- AbC AbC parallel bilayer of CdI<sub>2</sub>-structured ZnI<sub>2</sub>, sites lettered from the bottom, anions in capitals: LDA (remark: not checked against measurements) valence band maximum relative to the vacuum above -6.028 eV, conduction band minimum relative to the vacuum above -4.286 eV
- vertically stacked bilayer of ZrSSe over PtSe<sub>2</sub> (ZrSSe ordered S-Zr-Se from below) in AbC BcA stacking, sites lettered from the bottom, anions in capitals, strained to a common lattice: r2SCAN+rVV10 (remark: not checked against measurements) valence band maximum relative to the vacuum above (at 0.21 of the way from Γ to K) -6.084 eV, share of the valence band maximum on layer 1 from the bottom 86 %, share of the valence band maximum on layer 2 from the bottom 14 %, conduction band minimum relative to the vacuum above (at M) -5.234 eV, share of the conduction band minimum on layer 1 from the bottom 1 %, share of the conduction band minimum on layer 2 from the bottom 99 %